Calculated properties

When CuSnBi [P63mc] (at 4 GPa) is calculated with PET-MAD-S 1.6 (machine-learned potential), the lowest Γ-point phonon frequency excluding acoustic modes (imaginary reported as negative) is 43.49 cm-1.
We ran HSE06 on BaSnN₂ [No. 122] and found that its theoretical energy band gap is 2.6 eV.
In the lab, unstrained TiC (NaCl type, Fm-3m) shows a = 4.33 Å (powder, ball-milled 5 h, nominal composition Ti55C45, XRD). In the lab, unstrained TiC (fcc, Fm-3m) shows a density of 4.94 g/cm³. When B1 TiC (-1% uniaxial strain parallel to [111]) is calculated with r2SCAN, the lattice parameter a is 4.320 Å, the density ρ is 4.933 g/cm³, the mean distance to the closest neighbouring atom is 2.160 Å, the distance from carbon to the closest atom in its first coordination shell is 2.160 Å, the largest C–ligand distance in the first coordination shell is 2.160 Å and the average strain perpendicular to the loading direction is 0.231 %.
We ran SevenNet-0 (machine-learned potential) on Ti₂VAu [No. 123] and found that its shear modulus (VRH average) is 31.72 GPa, its E_VRH is 87.70 GPa, its elastic modulus C11 is 159.7 GPa, its elastic modulus C12 is 105.6 GPa, its elastic modulus C13 is 111.3 GPa and its elastic modulus C33 is 144.2 GPa.
When La₂RuLi₃ [No. 166] is calculated with PBEsol (remark: without LO-TO splitting), the highest optical phonon frequency at Γ is 516 cm-1.
When BaMgIn3 [I-4m2] (+0.5% biaxial strain in the (001) plane) is calculated with SevenNet-0 (machine-learned potential), the strain energy E_s is 0.175 meV atom⁻¹ and the average in-plane stress (σ_xx + σ_yy)/2 (tensile > 0) is 0.182 GPa.
We ran PET-OMat-S (machine-learned potential) on InGa₃P₄ [No. 6] (6 GPa) and found that its lowest Γ-point phonon frequency excluding acoustic modes (imaginary reported as negative) is 43.07 cm-1.
When AgInTe2 (I-42d) is measured, the band gap is 0.99 eV (300 K, indirect, absorption). We ran HSE06 on AgInTe2 [C2] and found that its theoretical energy band gap is 0.7 eV.